DFT results

According to r2SCAN meta-GGA, Sb3N5 in C2/c (remark: doubtful: the gap is so narrow that the bands may be inverted) has a mean electron effective mass of 0.11 electron masses.
According to MN15-L, rhombohedral yttrium scandium aluminum oxide Y2ScAlO6 in No. 148 has a computed smallest direct gap of 5.463 eV.
At the LAK level, tetragonal intermetallic MnNi6Ga in No. 123 (uniaxial [001] strain of -2.4%) (remark: doubtful) shows an energy relative to the unstrained cell of 1.657 meV/atom and a uniaxial stress, positive in tension of -1.853 GPa.
At the PBE0 level, cubic Sc2GeO4 in No. 227 shows a computed smallest direct gap of 4.248 eV.
At the r2SCAN meta-GGA level, monoclinic intermetallic Fe2Pd2Ni5 in No. 12 shows a volume of 12 Å³ per atom.
According to r2SCAN meta-GGA, monoclinic BaZrGeO5 in No. 15 has an onset of strong absorption (10 per μm) of 5.255 eV, a reflectance at 589 nm of 10.66 %, a refractive index at 589 nm of 1.970, an extinction coefficient at 589 nm of 0.000, a refractive index at 193 nm of 2.251 and an extinction coefficient at 193 nm of 1.062.
At the DFT (PBEsol) level, tetragonal intermetallic NbPt2Ni in No. 139 shows a bulk modulus of 270 GPa.
At the r2SCAN meta-GGA level, tetragonal intermetallic Pt9AuSn2 in No. 123 (biaxially strained by +2% in the (001) plane) shows a volume of 16 Å³ per atom.